crystal; space group; case; functional; remark; result
delafossite LaCuO2; R-3m; Pt substituting for Cu, 1 in 8; HSE06; doubtful: it includes the strain energy of another functional's geometry; ΔE_sub 1.67 eV
Cs₂NiPo₂; #71; -; HSE12; -; "theoretical lowest direct band-gap energy E_dir 1.987 eV; hole effective mass (harmonic mean over directions) 0.510 m0"
Ti₅AlSb₂(101) surface; #140; thickness t = 4.6 Å; r2SCAN; -; E_vac − E_F 4.00 eV
Hf₅Ti₅Ge₆; #38; neutral hafnium vacancy (next to 5 Ge, 6 Hf and 4 Ti), periodic cell with 32 atoms; HSE06; -; density of states N(E) averaged over approximately E_F ± 0.4 eV 0.389 states/eV per atom